With r2SCAN+rVV10, we obtain for monoclinic Ca2SrBr6 (C2/m) a calculated least direct gap of 5.06 eV.